Computed values

Compound & Symmetry & Case & Functional & Remark & E_form (EF at midgap) [eV] & Most stable charge state with the Fermi level at midgap [e] \\
\hline
GaAl3P4 & P-43m & Mn on Al's site, an ordered alloy, with the pure elements as reservoirs & rev-vdW-DF2 with HSE06 band edges & not checked against measurements & 1.83 & -1 \\
MgZnSe2 & P-4m2 & carbon-on-zinc substitution (CZn), an ordered alloy, with the pure elements as reservoirs & r2SCAN+rVV10 with HSE06 band edges & not checked against measurements & 6.75 & 0.00 \\
rhombohedral Bi2Te3 & R-3m & Mg on Bi's site, with the pure elements as reservoirs & r2SCAN+rVV10 with HSE06 band edges & not checked against measurements & -1.18 & -1 \\
InAl3As4 & P-43m & scandium-on-indium substitution (ScIn), an ordered alloy, with the pure elements as reservoirs & rev-vdW-DF2 with HSE06 band edges & not checked against measurements & -0.93 & 0.00 \\